{"formula": "Y in place of Hf at the head-to-tail 90° domain wall on (011) in polar orthorhombic (Pca21) HfO2", "case": "a twin that exchanges b and c, by the operation (a,c,b), charge -1, defect at (0.5, 0.5, 0) of the non-polar parent's cell, one defect per 74 Å² of wall", "xc": "PBEsol on r2SCAN+rVV10 geometries", "remark": "not checked against measurements; the periodic cell distorts the wall's potential step; the wall slides freely from some places; uncorrected for its images' field, which can attract the wall", "E_bind (defect–wall, positive when attractive) [eV]": 0.088}
{"formula": "atomic H adsorbed on bare θ-TaN(0001), ending in Ta", "case": "θ = 1.12 nm⁻²", "xc": "RPA@PBEsol//r2SCAN+rVV10", "remark": "not checked against measurements; the surface is metastable, as it has a lower form", "binding energy to the surface (negative if bound) [eV]": -3.66}
{"formula": "amorphous HfO2 with 6.7 OH/nm²", "case": "reaction Hf(NMe2)4 → HfC8H24N4(H)* (in which the surface's O-H bond parts, with what it took from the surface in brackets; Hf(NMe2)4 = tetrakis(dimethylamido)hafnium) at a full inhibitor layer of trimethoxy(propyl)silane (bound by Si(nPr)(OMe)3 + H* → SiC5H13O2* + CH4O; 2.5 per nm²), surface cell area 1.19 nm², p = 10 Pa", "xc": "transition-state theory on ωB97M-V//r2SCAN+rVV10", "remark": "not checked against measurements; an unconfirmed saddle; one patch of a glass that a learned potential made; with estimated vibrations", "kB T² d ln k/dT for the reaction from the adsorbed state at 250 °C [eV]": 0.89, "decadic logarithm of the rate coefficient in s⁻¹ for reaction out of the adsorbed state at 250 °C": 1.3, "log10(k_rev/s⁻¹) at 250 °C": 12.1, "base-10 logarithm of the per-site forward rate in s⁻¹ at 250 °C, assuming no reverse reaction": -7.3}
{"formula": "tungsten", "sg": "Im-3m, No. 229", "case": "free-standing 1.28 nm diameter [110] nanowire, 36 atoms per unit cell", "xc": "r2SCAN meta-GGA", "fraction of bulk bonds broken in the ideal cut (bond cutoff 3.3 Å) [%]": 22, "share of atoms with fewer nearest neighbours than in the bulk (ideal cut) [%]": 67}
{"formula": "Pca21-phase HfO2 doped with 6.25% La and 6.25% Sc (cation-site basis) and containing 3.12% compensating O vacancies (O-site basis)", "case": "relaxed lattice parameters and positions (zero stress), one Hf28La2Sc2O62 SQS, no configurational averaging", "xc": "r2SCAN+rVV10", "remark": "not checked against measurements", "B_VRH [GPa]": 201, "shear modulus (Voigt–Reuss–Hill average) [GPa]": 102}
{"formula": "isolated neutral Xe–W diatomic system", "case": "energies in the center-of-mass system, collision at zero impact parameter, lowest state found", "xc": "scalar-relativistic CCSD(T)", "remark": "not checked against measurements; lacks spin-orbit coupling, which matters here", "distance of closest approach at 1 eV [Å]": 2.484, "distance of closest approach at 10 eV [Å]": 1.882, "distance of closest approach at 30 eV [Å]": 1.603, "distance of closest approach at 100 eV [Å]": 1.291}
{"formula": "α-quartz SiO2(0001) with 9.7 geminal silanols per nm²", "case": "Cl atom (bonded to Al; accepting an H bond from O) of intact adsorbed AlMe2Cl, coverage 0.70 per nm²", "xc": "r2SCAN ΔSCF on r2SCAN+rVV10 geometries", "remark": "not checked against measurements", "core-level Cl 2p3/2 binding-energy shift (relative to Cl bonded to Al in gaseous AlMe2Cl) [eV]": -1.09, "initial-state part of the Cl 2p3/2 shift (relative to Cl bonded to Al in gaseous AlMe2Cl) [eV]": -0.22, "final-state (screening) part of the Cl 2p3/2 shift (relative to Cl bonded to Al in gaseous AlMe2Cl) [eV]": -0.87}
{"formula": "ferroelectric LiTaO3", "sg": "R3c", "case": "C on Li's site", "xc": "HSE06 hybrid DFT", "remark": "this charge state isn't settled", "minimum C–O interatomic distance in charge state +3 [Å]": 1.29, "C off-site displacement, q = +3 [Å]": 0.61, "minimum C–O interatomic distance in charge state +1 [Å]": 1.16, "C off-site displacement, q = +1 [Å]": 0.57}
{"formula": "benzene adsorbed on bare CoSi2(111), ending in a Si-Co-Si trilayer", "case": "coverage 0.91 per nm², intact", "xc": "vdW-DF2", "remark": "not checked against measurements", "binding energy to the surface (negative if bound) [eV]": 2.35}
{"formula": "the gas-phase dissociative electron attachment e⁻ + Zn(Me-amd) → Zn + Me-amd⁻", "case": "Me-amd: N,N'-dimethylacetamidinato", "xc": "B2GP-PLYP-D3(BJ)//ωB97X-D3(BJ)", "remark": "not checked against measurements", "thermodynamic threshold (T = 0 K) [eV]": -0.47}
{"formula": "adsorbed cyclo-CCHCHCHCH on the Si-terminated (210) surface of TiSi (indexed with b < c < a)", "xc": "rev-vdW-DF2", "remark": "this method missed its lab check", "ΔE_form (ref. CH4(g) and H2(g)) [eV]": 4.79}
{"formula": "polar orthorhombic (Pca21) ZrO2 with Ti on 6.25% of the cation sites", "case": "film orientation (111), biaxial strain +3%, one Zr30Ti2O64 SQS, switching path: uniform, via tetragonal", "xc": "r2SCAN+rVV10", "remark": "this method missed its lab check; the polar phase is strongly distorted; real films switch at far lower fields", "intrinsic coercive field for forward switching, from the steepest slope of the energy path [MV/cm]": 6.9, "backward-switching intrinsic Ec, from the steepest gradient of the energy–polarization path [MV/cm]": 3.4}
{"formula": "TaH adsorbed on Si-terminated TaSi2(10-12)", "xc": "rev-vdW-DF2", "remark": "this method missed its lab check; the surface itself rearranges", "energy of formation from Ta(s) and H2(g) [eV]": 0.32}
{"formula": "the aqueous equilibrium [Au(H2O)4]³⁺ + C5H7O2⁻ ⇌ [Au(C5H7O2)(H2O)3]²⁺ + H2O", "case": "ligand, in any protonation state: acetylacetonate", "xc": "LC-ωPBE-D3(BJ)/SMD//B3LYP-D4 with no outer waters", "remark": "the same calculation in ωB97M-V/SMD missed its lab check; the method's mean absolute error on like measurements is 8.8 log units; a structure keeps a stray imaginary mode", "log K for binding at 25 °C": 49.0}
{"formula": "P⁻ production from gas-phase PN by electron attachment with N atom loss", "case": "parent molecule: phosphorus mononitride", "xc": "CCSD(T)//ωB97X-D3(BJ)", "remark": "not checked against measurements", "thermodynamic threshold (T = 0 K) [eV]": 5.39}
{"formula": "hydrolysis of the Si-Si bond in SiH2(OH)-Si(OH)3 (a cluster model of silicon) in aqueous solution", "case": "in neat water with 3 additional explicit waters, associative route", "xc": "ωB97M-V/C-PCM//B3LYP-D4", "remark": "this method missed its lab check; the change with temperature is unreliable", "per-bond log10 TST rate (rate in s⁻¹) in water alone at T = 80 °C": -5.8, "per-bond log10 TST rate (rate in s⁻¹) in water alone at T = 160 °C": -4.1}